[r2SCAN+rVV10] clean Ru(0001) surface, HfCl4 adsorbed on a full inhibitor layer of trimethylamine (bound by NMe3 → C3H8N* + ½ H2; 3.2 per nm²), A = 1.57 nm² per cell (remark: it binds more strongly between the inhibitors): shortest Hf–H distance between the molecule and an inhibitor (Hf in the molecule, H in the inhibitor) = 3.32 Å, Δz of the precursor's Hf from the undisturbed layer's top heavy atom, positive above it = 3.0 Å, net Bader charge on the adsorbed molecule = -0.09 e
[r2SCAN+rVV10] clean (0001)-oriented α-Al2O3 slab, etch step *OH + *OH → *O + H2O(g) (H2O forming from OH and a neighbouring OH; once the site has reacted with 2 HF), surface area of 1.37 nm² per cell (remark: the initial surface may have a lower form): zero-point energy correction to the barrier height = -0.05 eV, ZPE correction to ΔEr to the separated products = -0.16 eV
[r2SCAN+rVV10] wurtzite AlN co-doped with Mg (25% of cation sites) and Ta (12.5% of cation sites), film orientation (0001), +2% biaxial strain, Al30Mg12Ta6N48 simulation cell, one quasi-random structure: mean Bader charge on Al atoms = 2.49 e, mean Bader charge on Ta atoms = 2.52 e, mean Bader charge on Mg atoms = 1.70 e, mean Bader charge on N atoms = -2.30 e
[RPBE//rev-vdW-DF2] C2H6 adsorbed on Rh(111) (remark: the same calculation in rev-vdW-DF2 missed its lab check): adsorbate binding energy (negative = attractive) = 0.22 eV, formation energy ΔEf with respect to gaseous CH4 and H2 = 1.04 eV
[HSEsol] InGaZnO4 (space group P2/m), indium vacancy paired with a hafnium dopant on an indium site, ordered cations, ground-state configuration in each charge state (remark: the supercell may bias an open shell's anisotropy; not checked against measurements): lowest principal value of the elastic dipole tensor for q = -1, EF = E_VBM (positive = expansive) = -2.2 eV, intermediate principal component of the defect elastic dipole in charge state -1, Fermi energy at the valence-band maximum, positive for a defect that expands the host = 0.4 eV, highest principal component of the elastic dipole tensor, P_max (charge state -1, Fermi level at the valence band maximum, positive for expansion of the host) = 2.8 eV
[RPBE] Cl at the Mo(110)/α-quartz SiO2(0001) coincidence interface with O-terminated SiO2, solute coverage 1 atom per 1.19 nm², 17:6 coincidence cell, 4.7° rotation, SiO2 strained -0.9% and -4.3% (remark: the same calculation in r2SCAN missed its lab check; an idealized interface, with no sites tried inside the SiO2; the partner has distorted; the conductor would break within itself first; the fracture surfaces are metastable; the bare oxygen-rich face may have a lower form): Rice-Wang change in cleavage work per impurity atom (negative when embrittling), impurity left on the Mo side of the cleaved interface = -2.45 eV
[HISS] near-interface Si DB (back bonds to 2 Si + 1 Ge) in nitrided SiO2/strained Si0.75Ge0.25(110) (lattice-matched to Si), 0.7 Å from interface 1 on the Si0.75Ge0.25 side (remark: one site in one model; shallow levels aren't counted): most stable defect charge state with the Fermi energy at the valence-band maximum of Si0.75Ge0.25 = 0.00 e, thermodynamically stable charge state at EF = E_CBM in Si0.75Ge0.25 = -1 e
[r2SCAN ΔSCF on r2SCAN+rVV10 geometries] amorphous HfO2 with 6.7 OH groups/nm², F atom (bonded to 2 Hf of the surface) of reacted F2 (split into 2 × F (on Hf)), coverage = 0.84/nm2 (remark: its lab check passed, but had no case like this; one small patch, and a learned potential made the glass; other products may be lower): binding energy Eb of the fluorine 1s level with respect to the vacuum level of the surface without adsorbates (calibrated to one measured line) = 689.40 eV